Formula  Symmetry  Functional  Result
B4 In1 N1 Sb4  R3m  PET-MAD-S 1.6 (machine-learned potential)  bulk modulus K 97 GPa
ordered ZnSe0.4Te0.6  I-4m2  PET-OMAD-S (machine-learned potential)  Voigt–Reuss–Hill shear modulus 25.46 GPa; VRH Young's modulus 66.03 GPa; C11 96.13 GPa; C12 24.98 GPa; C13 43.16 GPa; C33 72.50 GPa